First-principles data

Formula; Space group; System; Functional; ΔE relative to the P-6m2 ordered structure (33% unlike pairs) [meV/atom]
ordered InTe₀.₅Se₀.₅; P3m1; P3m1 chemical order, 0% hetero-pairs; PET-MAD-S 1.6+D3(BJ) (machine-learned potential); 4.036